| crystal | space group | system | theory | remark | gallium-69 hyperfine parameter along the principal axis of weakest coupling [MHz] | gallium-69 hyperfine parameter along the principal axis of second-strongest coupling [MHz] | gallium-69 hyperfine parameter along the principal axis of strongest coupling [MHz] |
|---|---|---|---|---|---|---|---|
| wurtzite GaN | P6₃mc, No. 186 | Ag replacing Ga (Ag_Ga), charge +1, spin 3/2, about C3v symmetry, nucleus: Ga with 4 N at 1.94 to 1.95 Å, 3.23 Å from the atom with the most spin, mean of 3 alike | HSE06 | the isotropic part lacks core polarization | -21.1 | -22.5 | -23.5 |